## In₂IrLi (Fm3̄m, #225)
r2SCAN results
near-Fermi-level density of states (DOS, window half-width ≈ 0.2 eV): 0.350 states/eV per atom
Fermi velocity averaged over the Fermi surface: 9.409 10⁵ m/s

## L12 Rh₃Ta
LAK results
near-Fermi-level density of states (DOS, window half-width ≈ 0.2 eV): 0.510 states/eV per atom
Fermi velocity averaged over the Fermi surface: 5.330 10⁵ m/s

## 1T-PtSe₂ (P3̄m1, #164)
PBE+D3(BJ) results
near-Fermi-level density of states (DOS, window half-width ≈ 0.2 eV): 0.237 states/eV per atom

## Co₃NiPbSi (P3m1, #156), -1.5% [0001] uniaxial strain
PBEsol results
near-Fermi-level density of states (DOS, window half-width ≈ 0.2 eV): 1.218 states/eV per atom
electron spin polarization in an energy window around E_F: -42.61 %
largest atomic spin magnetic moment: 0.830 μB
energy difference ΔE with respect to the unstrained lattice: 0.857 meV/atom
tension-positive uniaxial stress: -0.981 GPa